{"compound": "K₃B₁₂H₁₂Cl", "space_group": "No. 166", "method": "r2SCAN", "distance between the nearest boron and hydrogen atoms [Å]": 1.19, "distance between the nearest potassium and hydrogen atoms [Å]": 2.85, "distance between the nearest hydrogen and chlorine atoms [Å]": 3.13}
{"compound": "Al₂In₂Y₃", "space_group": "No. 12", "method": "r2SCAN", "dNN(Al–Al) [Å]": 2.65, "distance between the nearest indium and aluminum atoms [Å]": 2.76, "distance between the nearest yttrium and indium atoms [Å]": 3.11}
{"compound": "C₈H₁₆CuN₂O₅", "space_group": "No. 59", "method": "r²SCAN+rVV10", "distance between the nearest hydrogen and oxygen atoms [Å]": 0.98, "distance between the nearest hydrogen and carbon atoms [Å]": 1.09, "distance between the nearest carbon and oxygen atoms [Å]": 1.24, "distance between the nearest nitrogen and carbon atoms [Å]": 1.48, "distance between the nearest copper and oxygen atoms [Å]": 1.96}
{"compound": "Pd₅Ir", "space_group": "No. 187", "method": "r2SCAN", "distance between the nearest iridium and palladium atoms [Å]": 2.74, "dNN(Pd–Pd) [Å]": 2.74}
{"compound": "MgCrSi2O6", "space_group": "C2/c", "method": "r²SCAN+U", "distance between the nearest silicon and oxygen atoms [Å]": 1.58, "distance between the nearest magnesium and oxygen atoms [Å]": 1.96, "distance between the nearest chromium and oxygen atoms [Å]": 2.02}
{"compound": "Na₆AsF₁₂", "space_group": "No. 2", "method": "r2SCAN", "distance between the nearest arsenic and fluorine atoms [Å]": 1.74, "dNN(F–F) [Å]": 2.03, "distance between the nearest sodium and fluorine atoms [Å]": 2.15}
{"compound": "m-disilver dimolybdate", "method": "r2SCAN", "distance between the nearest molybdenum and oxygen atoms [Å]": 1.74, "distance between the nearest silver and oxygen atoms [Å]": 2.30}
{"compound": "AgHoFr₂Br₆", "space_group": "No. 225", "method": "r²SCAN+rVV10", "distance between the nearest holmium and bromine atoms [Å]": 2.76, "distance between the nearest silver and bromine atoms [Å]": 2.82, "distance between the nearest francium and bromine atoms [Å]": 3.95}
{"compound": "ErHoCBr₂", "space_group": "No. 156", "method": "r²SCAN+rVV10", "distance between the nearest erbium and carbon atoms [Å]": 2.51, "distance between the nearest holmium and carbon atoms [Å]": 2.51, "distance between the nearest erbium and bromine atoms [Å]": 2.86, "distance between the nearest holmium and bromine atoms [Å]": 2.87}
{"compound": "PdNi₂MnN", "space_group": "No. 123", "method": "r2SCAN", "distance between the nearest nickel and nitrogen atoms [Å]": 1.89, "distance between the nearest manganese and nitrogen atoms [Å]": 1.97, "distance between the nearest manganese and palladium atoms [Å]": 2.68}
{"compound": "ScHf2N3", "space_group": "P-3m1", "method": "r2SCAN", "distance between the nearest hafnium and nitrogen atoms [Å]": 2.24, "distance between the nearest scandium and nitrogen atoms [Å]": 2.27}
{"compound": "IrCoCa", "space_group": "No. 74", "method": "r2SCAN", "distance between the nearest cobalt and iridium atoms [Å]": 2.59, "distance between the nearest calcium and iridium atoms [Å]": 2.97}
{"compound": "TcNa₅O₆", "space_group": "No. 12", "method": "r2SCAN", "distance between the nearest technetium and oxygen atoms [Å]": 1.87, "distance between the nearest sodium and oxygen atoms [Å]": 2.27}
{"compound": "MnRb₆S₄", "space_group": "No. 186", "method": "r²SCAN+rVV10", "distance between the nearest manganese and sulfur atoms [Å]": 2.46, "distance between the nearest rubidium and sulfur atoms [Å]": 3.25}
{"compound": "C₇H₉N", "space_group": "No. 78", "method": "r²SCAN+rVV10", "distance between the nearest hydrogen and nitrogen atoms [Å]": 1.02, "distance between the nearest carbon and hydrogen atoms [Å]": 1.08, "dNN(C–C) [Å]": 1.39}
{"compound": "Hf₅Sc", "space_group": "No. 8", "method": "r2SCAN", "dNN(Hf–Hf) [Å]": 3.11, "distance between the nearest scandium and hafnium atoms [Å]": 3.11}
{"compound": "ordered Rb₀.₅K₁.₅CdSn", "space_group": "No. 6", "method": "r2SCAN", "distance between the nearest cadmium and tin atoms [Å]": 2.78, "distance between the nearest potassium and tin atoms [Å]": 3.72, "dNN(K–K) [Å]": 3.79, "distance between the nearest rubidium and potassium atoms [Å]": 3.80}
{"compound": "PdCu4Zn4", "space_group": "I4/mmm", "method": "r2SCAN", "dNN(Cu–Cu) [Å]": 2.53, "dNN(Zn–Zn) [Å]": 2.57, "distance between the nearest palladium and zinc atoms [Å]": 2.63}
{"compound": "PdTaSe₅", "space_group": "No. 63", "method": "r²SCAN+rVV10", "distance between the nearest palladium and selenium atoms [Å]": 2.50, "distance between the nearest tantalum and selenium atoms [Å]": 2.62}
{"compound": "Co₃K₂Se₄", "space_group": "No. 69", "method": "r2SCAN", "distance between the nearest cobalt and selenium atoms [Å]": 2.32, "distance between the nearest potassium and selenium atoms [Å]": 3.44}
{"compound": "Ir₃W₂Nb", "space_group": "No. 123", "method": "r2SCAN", "distance between the nearest tungsten and iridium atoms [Å]": 2.72, "dNN(Nb–Nb) [Å]": 2.79}
{"compound": "Ga₂Tl₂Sb₂O₇", "space_group": "No. 164", "method": "r2SCAN", "distance between the nearest gallium and oxygen atoms [Å]": 1.79, "distance between the nearest antimony and oxygen atoms [Å]": 1.95, "distance between the nearest thallium and oxygen atoms [Å]": 3.00}
{"compound": "PdTeO₄", "space_group": "No. 15", "method": "r2SCAN", "distance between the nearest tellurium and oxygen atoms [Å]": 1.87, "distance between the nearest palladium and oxygen atoms [Å]": 1.99}
{"compound": "RbAlSe₂O₈", "space_group": "No. 147", "method": "r2SCAN", "distance between the nearest selenium and oxygen atoms [Å]": 1.62, "distance between the nearest aluminum and oxygen atoms [Å]": 1.89, "distance between the nearest rubidium and oxygen atoms [Å]": 3.01}